Calculated properties

At the GGA-PBEsol level, Cu2CdTiS4 (I-42m) (remark: doubtful) shows a mh* (harmonic average over directions) of 1.020 m0. At the rSCAN level, LuBiV2O8 (I-4) shows a mh* (harmonic average over directions) of 1.498 m0. According to GGA-PBEsol, HgMgZn2S2Se2 (Ima2) has a mh* (harmonic average over directions) of 0.269 m0 and a ΔE_mix vs. Amm2 HgZn3S2Se2 and Amm2 HgMg3S2Se2 of 7.789 meV atom⁻¹. At the r²SCAN level, ScInN2 (Cm) shows a mh* (harmonic average over directions) of 0.765 m0. At the r²SCAN level, beta-quartz germanium oxide (remark: doubtful) shows a mh* (harmonic average over directions) of 3.517 m0. According to GGA-PBE, ScInTa2O8 (P2) (remark: doubtful) has a mh* (harmonic average over directions) of 2.922 m0. At the GGA-PBEsol level, ZnSnO2 (Cm) shows a mh* (harmonic average over directions) of 0.348 m0. At the GGA-PBEsol level, InAlO3 (Cm) (remark: doubtful) shows a mh* (harmonic average over directions) of 2.967 m0.